{"compound": "O-for-N substitution in the TiN(001)/a-HfO2/TiN(001) stack", "system": "6-fold Ti-coordinated site in the electrode, 4.2 Å from interface 1, 8.6×10¹³ cm⁻²", "method": "LAK", "remark": "one site in one model", "Bader charge of the O atom [e]": -1.48}